Calculated properties

1. orthorhombic BaMn<sub>2</sub>Ti<sub>2</sub>O<sub>7</sub> (Imm2, No. 44): HSE06 hybrid DFT maximum absolute local magnetic moment on Mn (atomic-sphere integration) 4.10 μB
2. orthorhombic Sc<sub>2</sub>HfPd<sub>3</sub>Ge<sub>3</sub> (Amm2, No. 38): r2SCAN meta-GGA compression modulus 142 GPa
3. tetragonal ordered SrMg<sub>2</sub>Ga<sub>1.5</sub>Al<sub>0.5</sub> (P-4m2, No. 115): r2SCAN meta-GGA ΔE<sub>f</sub> -0.26 eV/atom
4. Mn3P2 (P-4m2): r2SCAN meta-GGA shortest Mn–P bond length 2.39 angstrom
5. C14H13N3O2S (P-1): r2SCAN+rVV10 effective mass m<sub>n</sub>* for electrons 14° away from [110] 12 mₑ, effective mass m<sub>n</sub>* for electrons 16° away from [1−10] 20 mₑ
6. LaGa3 (P63/mmc): r2SCAN meta-GGA volume 21.6 Å³/atom
7. orthorhombic V<sub>3</sub>W<sub>2</sub>Mo<sub>3</sub> (Immm, No. 71): r2SCAN meta-GGA real permittivity ε′ at 633 nm -0.99, imaginary part of the relative permittivity at 633 nm 28
8. orthorhombic Li<sub>2</sub>Ca<sub>3</sub>Cl<sub>8</sub> (Cmce, No. 64): r2SCAN+rVV10 VB1–VB2 splitting 0.00 eV
9. cubic ScMgCuGa (F-43m, No. 216): r2SCAN meta-GGA electron occupation of the 4p subshell per gallium atom 3.1, gallium 4p band centre (filled states only, Fermi level at zero) -2.66 eV
10. HfTa2Fe9 (R-3m): r2SCAN with spin–orbit coupling magnetic anisotropy energy density 3.21 MJ/m³, magnetic anisotropy energy (MAE) 0.36 meV per magnetic atom, magnetocrystalline anisotropy field μ₀H_A 6.1 T, magnetic hardness parameter √(K/(μ₀M_s²)) 1.51, upper limit of the energy product 355 kJ/m³, spin-only saturation magnetization μ₀M_s 1.34 T
11. CuP2TeO8 (P21/m): r2SCAN+U energy above the convex hull 24 meV/atom, ρ<sub>calc</sub> 4.18 g/cm³, formation energy with SOC -1.855 eV/atom
12. cubic Y<sub>4</sub>Ir<sub>7</sub>Ga<sub>6</sub> (Im-3m, No. 229), Ir-193 Moessbauer spectrometry: r2SCAN meta-GGA ⟨δ⟩ relative to Ir metal 0.16 mm/s
13. orthorhombic TiV<sub>3</sub>B<sub>4</sub> (Pmm2, No. 25): r2SCAN meta-GGA electric field gradient V<sub>zz</sub> at Ti 0.61 ×10²¹ V/m², Ti quadrupolar asymmetry parameter η<sub>Q</sub> 0.59, magnitude of C<sub>Q</sub>(Ti) 3.65 MHz, highest NQR transition frequency for Ti 0.753 MHz
14. D019 ZrNi<sub>3</sub> (P6<sub>3</sub>/mmc, No. 194): r2SCAN meta-GGA magnitude of C<sub>Q</sub>(Ni) 12.9 MHz, highest NQR transition frequency for Ni 7.29 MHz
15. Ag2HgTcF8 (P2/m): r2SCAN meta-GGA Bader partial charge averaged over Ag sites 0.85 e, Bader partial charge averaged over Hg sites 1.29 e, Bader partial charge averaged over Tc sites 2.41 e, Bader partial charge averaged over F sites -0.67 e
16. Nb10Sn3Ge3 (Fmm2): r2SCAN meta-GGA D(E<sub>F</sub>) with spin-orbit interaction 0.49 per eV per atom